HISS+SOC gives a thin (101)-oriented layer of BaPt4Al4 (about 8 Å thick (on the ordered crystal's own axes)) (remark: doubtful) a DOS near E_F (about ±0.2 eV) of 0.335 states/eV per atom.
PBE0@PBE gives the (0 0 1) surface of Ba2HfO4 in I4/mmm (20.0 Å film) a CBM depth below vacuum of 0.55 eV.
r2SCAN+SOC predicts that a neutral yttrium self-interstitial in Y3Au2Ga in P4/mmm (24-atom cell) has a DOS near E_F (about ±0.4 eV) of 0.546 states/eV per atom.
DFT-r2SCAN gives Np2Rh2In in P4/mbm a magnetic moment of 1.39 μB/atom.
DFT (LDA) gives a lead-on-hafnium substitution in CdI2-type HfTe2 (1 in 9) a DOS near E_F (about ±0.4 eV) of 0.345 states/eV per atom.
LDA+SOC predicts that Co2ZrSi2 in I4/mmm has a calculated energy gap of 0.00 eV.
MS-PBEl predicts that a neutral zinc antisite on the cobalt site in ZrCoZn4 in Pmma (24-atom cell) has a DOS near E_F (about ±0.4 eV) of 0.460 states/eV per atom.
r2SCAN+SOC predicts that the (1 0 0) surface of U2Ru2Sn in P4/mbm (3.7 Å film) has a DOS near E_F (about ±0.2 eV) of 2.800 states/eV per atom.
DFT-r2SCAN predicts that the (10-11) surface of ZnIr2Sn2 in P-3m1 (12.4 Å film) has an E_vac − E_F of 4.66 eV.
MACE-MPA-0 (machine-learned potential) predicts that a silver-on-indium substitution in Ta3In in Pm-3n (1 in 8) has a ΔE_sub of 0.44 eV.
DFT-HSE06 gives the (010) surface of Ni3Te2Se4 in C2/m (5.5 Å film) an E_vac − E_F of 5.02 eV.
DFT-HSE06 gives a thin (100)-oriented layer of Ti3Ru4Al (about 9 Å thick ({110} on the underlying cubic axes), with Ag for the outermost Al) (remark: doubtful: this k-mesh is coarse for a metal) an E_vac − E_F of 4.58 eV.
DFT-r2SCAN gives a neutral molybdenum vacancy defect (site 3 of 3) in Mo3VSe8 in Pmm2 (24-atom cell, from the pure elements) (remark: doubtful: it includes the strain energy of another functional's geometry) a defect formation energy of 5.51 eV.
r2SCAN+rVV10+SOC gives the (11-20) surface of NiTe in R3m (15.5 Å film) an E_vac − E_F of 4.74 eV.
DFT-r2SCAN predicts that Na2PdSe2 in Cmc2_1 has an a of 3.711 angstrom, a unit-cell edge length b of 10.71 angstrom and a c-axis length of 11.32 angstrom.
r2SCAN+D4 gives Zn3Al2Se6 in R3 (remark: doubtful: it includes the strain energy of another functional's geometry) a heat of formation of -0.91 eV/atom.